perovskite SrTiO₃ supercell of 8 formula units with 1 Ti replaced by Sr and 1 O removed, most favorable arrangement found, cell and ions relaxed, space group P1, referred to pseudo-cubic axes a ≤ b ≤ c / PBEsol on r2SCAN+rVV10 geometries (remark: not checked against measurements) / average a-axis dynamical effective charge of strontium: 2.58 e / mean Born charge of strontium in the b direction: 2.58 e / avg. Sr Born effective charge (BEC, cc component): 2.65 e / average a-axis dynamical effective charge of titanium: 5.92 e / mean Born charge of titanium in the b direction: 5.94 e / avg. Ti Born effective charge (BEC, cc component): 5.61 e
SrTiO₃ with the perovskite structure, coherently strained (111) film, biaxial ε∥ = -3%, C2/m symmetry, referred to pseudocubic axes with c ≥ b ≥ a / PBEsol on r2SCAN+rVV10 geometries (remark: not checked against measurements) / average a-axis dynamical effective charge of strontium: 2.52 e / mean Born charge of strontium in the b direction: 2.56 e / avg. Sr Born effective charge (BEC, cc component): 2.56 e / average a-axis dynamical effective charge of titanium: 7.23 e / mean Born charge of titanium in the b direction: 7.29 e / avg. Ti Born effective charge (BEC, cc component): 7.29 e